Simulation summary

CaY5Be4P8ON21 (Cm) | r²SCAN | density 4.12 g cm⁻³ | ΔE vs. competing phases 60 meV per atom | E_coh 5.55 eV/atom
Zr₃TeO₈ (Pca2₁) | r²SCAN | density 5.81 g cm⁻³ | ΔE vs. competing phases 27 meV per atom | E_coh 6.56 eV/atom
SmTiO2N (Pmc21) | r²SCAN | density 6.88 g cm⁻³
La₄Pt₆O₁₉ (Pn3̄) | r²SCAN | density 8.62 g cm⁻³ | ΔE vs. competing phases 124 meV per atom | E_coh 5.23 eV/atom | DOS(E_F) 0.40 per eV per atom
half-Heusler VFeSb | r2SCAN+rVV10 | density 7.73 g cm⁻³ | ΔE vs. competing phases 64 meV per atom | E_coh 4.35 eV/atom | DOS(E_F) 0.12 per eV per atom
Nd₄Cu₃Sb₈ (P4̄2m) | r²SCAN | density 7.60 g cm⁻³ | ΔE vs. competing phases -1 meV per atom | DOS(E_F) 0.29 per eV per atom
ordered Sn₀.₁Ge₀.₇Si₀.₂ (P2₁) | r²SCAN | density 4.89 g cm⁻³ | ΔE vs. competing phases 37 meV per atom | E_coh 3.93 eV/atom
La₄AlN₃ (P4/nmm) | r²SCAN | density 6.12 g cm⁻³ | E_coh 5.46 eV/atom | DOS(E_F) 0.354 per eV per atom
CeMo6Se6S2 (R-3) | GGA-PBEsol | density 7.20 g cm⁻³
CaTi₆VN₈ (Fm3̄m) | r²SCAN | density 5.19 g cm⁻³ | ΔE vs. competing phases 76 meV per atom | E_coh 6.30 eV/atom | DOS(E_F) 0.36 per eV per atom
InSn₄Sb (R3m), non-spin-polarized | r²SCAN | density 5.68 g cm⁻³ | DOS(E_F) 0.365 per eV per atom
H₂SiCO (Cmc2₁) | r2SCAN+rVV10 | density 1.99 g cm⁻³ | ΔE vs. competing phases 37 meV per atom | E_coh 5.08 eV/atom
LiCu₄Cd₁₀Ga₅S₂₀ (I4̄) | r²SCAN | density 4.51 g cm⁻³ | ΔE vs. competing phases 11 meV per atom | E_coh 3.31 eV/atom
Ba₂MgSnTe₄ (P2/m) | r²SCAN | density 5.28 g cm⁻³ | ΔE vs. competing phases 104 meV per atom | E_coh 3.55 eV/atom
Ag16Cd7Mn2Sn7Te24S6I2 (Cm) | r²SCAN | density 5.65 g cm⁻³ | ΔE vs. competing phases 57 meV per atom | E_coh 2.76 eV/atom
KMnO2 (Cmcm) | r2SCAN+U | density 3.04 g cm⁻³ | ΔE vs. competing phases 49 meV per atom